DFT results

At the rev-vdW-DF2//r2SCAN+rVV10 level, PH3 on amorphous HfO2 with 6.7 OH/nm² (coverage 0.84 per nm², intact) (remark: not checked against measurements; one small patch, and a learned potential made the glass) shows an adsorption energy, negative when adsorption is favourable of -0.50 eV. At the ωB97M-V//ωB97X-D3(BJ) level, gaseous SiH3SiH2NCH(CH3)2 (remark: not checked against measurements) shows an adiabatic ionisation energy to the rearranged cation of 4.57 eV. At the transition-state theory on RPBE//r2SCAN+rVV10 level, the etch step (*Ge)(*GeH)(*Si)Si(OH) + H2O(g) → (*Ge)(*Si)Si(OH)2 + *GeH2 (H2O breaking the Si-Ge dimer bond) on Si0.5Ge0.5(100)-(2×1), with one H on each dimer atom (at the Si that starts bonded to O at 1.66, Si at 2.36, Ge at 2.40 and Ge at 2.46 Å, whose 2.46 Å bond breaks, 1.22 nm² cell) (remark: r2SCAN+rVV10 missed its lab check on barriers; one random arrangement of the alloy) shows a log10 reaction rate (s⁻¹ per free site, from gas, 1 Torr, 25 °C) of -19.4, a log10 reaction rate (s⁻¹ per free site, from gas, 1 Torr, 250 °C) of -9.9, a log10 reaction rate (s⁻¹ per free site, from gas, 1 Torr, 600 °C) of -4.8 and a log₁₀[k(25 °C)/s⁻¹] for reaction from the adsorbed complex of -11.6. At the harmonic transition-state theory on r2SCAN+rVV10//rev-vdW-DF2 level, the reaction Ta(N(CH3)2)5* + H* → Ta(N(CH3)2)4* + HN(CH3)2* on Al-terminated Al3Ta(110) (remark: the same calculation in rev-vdW-DF2 missed its lab check on barriers; the saddle is only one stage's, and another may be higher; DFT didn't follow the whole path) shows a log10(k_rev/s⁻¹) at 300 °C, per site at unit coverages of -8.4. At the r2SCAN meta-GGA level, As on In's site at the I1 stacking fault on (0001) in InN [P63mc] (charge 0) (remark: the charge may not stay on the guest) shows a Bader charge on As at the site closest to the fault plane of 2.12 e, a nearest-neighbour distance of As at the site closest to the fault plane of 1.856 Å, a net atomic charge of As from Bader analysis, far from the fault of 2.12 e, an As nearest-neighbour distance far from the fault plane of 1.856 Å and a relaxation volume at a bulk-like site far from the fault plane of -3.9 Å^3. According to PBEsol on HSE06 geometries, a F–O defect pair (F_i–O_C) in 4H-SiC (4H polytype, charge 0, spin 1/2, on the quasi-cubic site of C, about Cs symmetry, nucleus: Si with 4 C at 1.88 to 1.89 Å, 5.0 Å from the atom with the most spin, mean of 2 alike) has a Voronoi atomic spin population ρ of 0.006 electrons. According to LAK on r2SCAN geometries, an O atom (bonded to 1 In and 2 Zn; 3.53 Å from the defect) at interstitial H (charge +1; as a hydroxyl; nearest metals In at 2.6 Å, In at 2.6 Å, In at 2.7 Å, Ga at 2.8 Å and In at 3.0 Å) in a-InGaZnO (In:Ga:Zn = 4:2:3) (remark: such values missed their lab check; a learned potential made the glass) has a ¹⁷O C_Q of 3.88 MHz. According to detailed balance with unit sticking on rev-vdW-DF2, H2O* on Rh(111) (remark: this method missed its lab check on binding energies) has a log10 k_des(200 °C) in s⁻¹ of 10.1, a log10 k_des(300 °C) in s⁻¹ of 10.8 and a log10 k_des(400 °C) in s⁻¹ of 11.3. At the DD-PBE0 on HSE06 geometries level, a Li atom occupying a Ga lattice site in wurtzite GaN (charge +1, spin 3/2, about Cs symmetry, nucleus: Ga with 4 N at 1.93 to 1.95 Å, 1.95 Å from the atom with the most spin, mean of 2 alike) (remark: a lower, rearranged state exists; the ground state is unsure) shows a ⁶⁹Ga quadrupole coupling constant of 13.7 MHz and a Voronoi atomic spin population ρ of -0.004 electrons. According to ωB97X-D3(BJ), the pre-reaction complex in the gas-phase reaction of MoO2Br2 with cyclo[OSiH2OSiH2OSiH2OSiH2] to give MoO2(OSiH2OSiH2OSiH2OSiH2Br)Br (singlet; second reactant: a molecular model of a siloxane ring of four Si; surface modeled: silica) has a distance between the Si and Br atoms that become bonded in the reaction of 4.19 Å and a Mayer bond order of the new Si–Br bond made by the reaction of 0.00. At the HSE06 hybrid DFT level, an O–B defect pair (O_N–B_Si) in β-Si3N4 [P63/m, hexagonal] (charge -1, spin 1/2, on the N site with 3 Si at a mean 1.74 Å, about C1 symmetry, nucleus: Si with 4 N at 1.70 to 1.76 Å, 3.1 Å from the atom with the most spin) (remark: this charge is never the stable one; the isotropic part lacks core polarization) shows a weakest principal silicon-29 hyperfine coupling of -127 MHz, a median-magnitude eigenvalue of A(²⁹Si) of -127 MHz and a ²⁹Si A-tensor eigenvalue of greatest magnitude of -144 MHz. At the TASK on r2SCAN+rVV10 geometries level, 2H-MoS2 (P63/mmc) with Ta on 12.5% of the Mo sites (2.3×10²¹ cm⁻³) (bulk layered crystal, periodic array of neutral dopants, at the undoped r2SCAN+rVV10 lattice, no spin-orbit coupling) (remark: the same calculation in HSE06 missed its lab check) shows a conductivity effective mass of the undoped host with an equal hole concentration in jellium of 0.946 m0 and an unscreened plasmon energy of the undoped host at matched hole density in a homogeneous neutralizing background of 1.83 eV. According to transition-state theory on optB88-vdW//r2SCAN+rVV10, tetrakis(dimethylamido)molybdenum adsorbed on a full inhibitor layer of butanethiol (bound by BuSH → C4H9S* + ½ H2; 5.9 per nm²), less one molecule per cell, on Mo(110) (clean surface) (1.54 nm² cell) (remark: not checked against measurements; its electronic state is in doubt; with estimated vibrations) has a log10 of the rate constant for non-dissociative desorption in s⁻¹ at 150 °C of 10.2, a log10 of the rate constant for non-dissociative desorption in s⁻¹ at 250 °C of 11.8 and a log10 of the rate constant for non-dissociative desorption in s⁻¹ at 350 °C of 12.9. According to LAK on r2SCAN geometries, a Ga atom (bonded to 5 O; 3.69 Å from the defect) at interstitial H (charge +1; as a hydroxyl; nearest metals Ga at 2.4 Å, Ga at 2.6 Å, In at 2.6 Å, Ga at 2.8 Å and Ga at 2.9 Å) in a-InGaZnO (In:Ga:Zn = 1:4:1) (remark: such values missed their lab check; a learned potential made the glass; includes a lasting rearrangement of the glass) has a ⁷¹Ga quadrupolar coupling constant C_Q of -21.0 MHz. At the HSE06 hybrid DFT level, interstitial O near the interface of amorphous Al2O3 on amorphous InGaZn4O7 (0.6 Å into the amorphous InGaZn4O7 from interface 2, bonded to 1 In + 1 O + 1 Zn at charge 0, bonded to 1 Al + 2 In + 1 Zn at charge -2, Fermi level at the VBM of amorphous InGaZn4O7, against O2 molecules) (remark: one site in one model; not converged with the cell's size; not checked against measurements) shows a defect formation energy in charge state -1 of 2.50 eV and a defect formation energy in charge state -2 of 3.91 eV. According to LAK on r2SCAN geometries, an O atom (bonded to 2 In and 1 Ga; to 2 In and 2 Ga without the defect; 3.07 Å from the defect) at an O vacancy holding one H (charge +1; as H on metal; the missing O was bonded to 1 In, 1 Ga and 2 Zn; nearest metals Zn at 1.7 Å, Zn at 1.8 Å, Ga at 2.1 Å, In at 3.0 Å and Zn at 3.2 Å) in amorphous InGaZnO4 (cooled at 3 K/ps) (remark: such values missed their lab check; a learned potential made the glass; includes a lasting rearrangement of the glass) has a ¹⁷O C_Q of -3.95 MHz. At the transition-state theory on ωB97M-V//r2SCAN+rVV10 level, the reaction C2H5S* → C2H4 + S* + H* at a full inhibitor layer of ethanethiol (bound by EtSH + OH* → C2H5S* + H2O; 4.5 per nm²) on a-Al2O3 slab with 7.2 surface OH per nm² (1.11 nm² cell) (remark: r2SCAN+rVV10 missed its lab check on layers' densities and losses; one patch of a glass that a learned potential made; the slab has a lower form; with estimated vibrations) shows a log10 of the forward reaction rate constant in s⁻¹, T = 250 °C of -10.8. According to HSE06 on r2SCAN+rVV10 geometries, a free-standing (110) film of 8 cation layers cut from zinc blende (F-43m) ZnO (indexed on a 4.5 × 4.5 × 4.5 Å cell, bare) (remark: not checked against measurements; the k-mesh can miss a band edge) has a bulk-referenced electron affinity (average of the two surfaces) of 4.63 eV. At the r2SCAN meta-GGA level, a Zn atom (bonded to 4 O at 1.95 to 2.14 Å) in a-InZnO (In:Zn = 1:3) (defect-free, quenched sample 1) (remark: such values missed their lab check; a learned potential made the glass) shows a C_Q (e²qQ/h) of ⁶⁷Zn of 20.7 MHz and an EFG asymmetry parameter η of 0.71. According to ωB97M-V//ωB97X-D3(BJ), the reaction RuClBr3(g) → RuBr3(g) + Cl(g) (remark: not checked against measurements) has a bond dissociation energy at 0 K of 2.46 eV. At the transition-state theory on ωB97M(2)//PBE0-D3(BJ) level, the gas-phase reaction SiCl3(NEt2) → SiHCl3 + EtN=CHMe (remark: not checked against measurements) shows a common logarithm of the unimolecular rate coefficient in the high-pressure limit (s⁻¹), 200 °C of -19.3, a common logarithm of the unimolecular rate coefficient in the high-pressure limit (s⁻¹), 300 °C of -13.6 and a common logarithm of the unimolecular rate coefficient in the high-pressure limit (s⁻¹), 400 °C of -9.6. At the rev-vdW-DF2 level, CO on Ru(0001) precovered with 0.25 ML O in hcp sites, (2×2) cell (coverage 0.99 per nm², intact) (remark: not checked against measurements) shows an adsorption energy, negative when adsorption is favourable of -2.02 eV. According to ωB97M-V//ωB97X-D3(BJ), the gas-phase reaction HfCpCl3 + cyclo[OSiH2OSiH2] → Hf(OSiH2OSiH2Cl)CpCl2 (second reactant: a molecular model of a siloxane ring of two Si; surface modeled: silica) (remark: not checked against measurements) has a 298 K reaction enthalpy of -129.9 kJ/mol, a Gibbs free energy change for the reaction at 100 °C and 1 bar of -69.9 kJ/mol, a Gibbs free energy change for the reaction at 200 °C and 1 bar of -52.1 kJ/mol, a Gibbs free energy change for the reaction at 300 °C and 1 bar of -34.1 kJ/mol and a Gibbs free energy change for the reaction at 400 °C and 1 bar of -16.1 kJ/mol. At the DFT-LDA level, tetragonal (P42/nmc) HfO2 co-doped with 12.5 at.% Ga and 12.5 at.% Ta (cation basis) (stress-free, one quasi-random Hf24Ga4Ta4O64 cell) (remark: the same calculation in r2SCAN+rVV10 missed its lab check; the tetragonal cell is distorted, and is tetragonal only on average; the cell is held, and may deform if free; functionals disagree widely) shows an average clamped static dielectric constant of 35.4, a smallest principal static relative permittivity, strain-clamped of 18.3, an intermediate principal value of the clamped static dielectric tensor of 36.3 and a largest principal static εr at constant strain of 51.7.